Computed values

Q: What does LAK on r2SCAN geometries give for an O atom (bonded to 1 In and 2 Ga; 2.60 Å from the defect) at interstitial H (charge -1; as a hydroxyl; nearest metals Ga at 2.4 Å, In at 2.6 Å, Ga at 2.7 Å, Ga at 2.9 Å and Zn at 3.1 Å) in amorphous InGaZnO4 (cooled at 3 K/ps) (remark: such values missed their lab check; a learned potential made the glass; metals trap two of the electrons, and in HSE06 such forms are almost never as stable as charge +1)?
A: The ¹⁷O quadrupolar coupling constant C_Q is 4.04 MHz.